Computed values

formula  symmetry  theory  result
tetragonal Ti4FePt5  P4/mmm  r2SCAN  magnetisation 0.033 T; spin polarisation at Fermi level -47 %
triclinic V(OH)3  P-1  r2SCAN+U  magnetisation 0.43 T
tetragonal TiVMnCo  P4mm  r2SCAN  magnetisation 0.25 T; spin polarisation at Fermi level 79 %
CoPd6Cu5  Immm  r2SCAN  magnetisation 0.21 T; spin polarisation at Fermi level -53 %
trigonal Pd3Pt4Ag2  P3m1  r2SCAN  magnetisation 0.001 T; spin polarisation at Fermi level -1 %
Sc13Hf3  Amm2  r2SCAN  magnetisation 0.20 T; spin polarisation at Fermi level 6 %
cubic Cs2YbCuCl6  Fm-3m  r2SCAN+rVV10  magnetisation 0.043 T; spin polarisation at Fermi level -100 %
orthorhombic Ta4VB6  Cmmm  r2SCAN  magnetisation 0.010 T; spin polarisation at Fermi level 0.0 %
orthorhombic ZrAgAl  Imma  r2SCAN  magnetisation 0.24 T; spin polarisation at Fermi level -3 %
tetragonal Sr2LaRh4Sb3  P-4m2  r2SCAN  magnetisation 0.027 T; spin polarisation at Fermi level 8 %
monoclinic Y3CuAl3  C2/m  r2SCAN  magnetisation 0.043 T; spin polarisation at Fermi level 13 %
cubic RbAg4Cu3F12  Im-3  r2SCAN+U  magnetisation 0.16 T; spin polarisation at Fermi level -97 %
V5Co  Cmmm  r2SCAN  magnetisation 0.031 T; spin polarisation at Fermi level 20 %
monoclinic NpAsS  P2_1/m  r2SCAN  magnetisation 0.70 T; spin polarisation at Fermi level 54 %
Ba5MgGa2  I4/mcm  r2SCAN  magnetisation 0.027 T; spin polarisation at Fermi level 6 %
monoclinic Na2YPuS4  P2/m  r2SCAN  magnetisation 0.31 T
monoclinic K2Ca2NpO6  C2/m  r2SCAN+U  magnetisation 0.062 T
hexagonal UTeF  P-6m2  r2SCAN  magnetisation 0.50 T; spin polarisation at Fermi level 88 %
rhombohedral Cs4CeAc3S8  R-3m  r2SCAN+rVV10  magnetisation 0.022 T
tetragonal CoPt2  I4_1/amd  r2SCAN  magnetisation 0.77 T; spin polarisation at Fermi level -40 %
rhombohedral SrAg2MnCl6  R-3  r2SCAN+U+rVV10  magnetisation 0.23 T
orthorhombic Sr3CaMn2Ti2O12  Cmm2  r2SCAN+U  magnetisation 0.15 T
monoclinic MnOF  Pm  r2SCAN+U  magnetisation 0.70 T; spin polarisation at Fermi level 100 %
triclinic C6H16Br6N4O4Re  P-1  r2SCAN+rVV10  magnetisation 0.075 T
orthorhombic Tl2Pu2Br7  Cmmm  r2SCAN+U  magnetisation 0.32 T; spin polarisation at Fermi level 100 %
trigonal AcScNpO6  P-31c  r2SCAN+U  magnetisation 0.082 T
Ti6NbIn3  P21/m  r2SCAN  magnetisation 0.15 T; spin polarisation at Fermi level -11 %
monoclinic TlAg2PdBr8  P2/m  r2SCAN+rVV10  magnetisation 0.035 T; spin polarisation at Fermi level 88 %
triclinic C11H7Co2N3O7  P-1  r2SCAN+rVV10  magnetisation 0.12 T
Ca8SnGe2  C2/m  r2SCAN  magnetisation 0.043 T; spin polarisation at Fermi level 35 %
tetragonal Fr2CuMnCl6  I4/mmm  r2SCAN+U+rVV10  magnetisation 0.18 T
orthorhombic NbRhPt4  Cmmm  r2SCAN  magnetisation 0.054 T; spin polarisation at Fermi level -8 %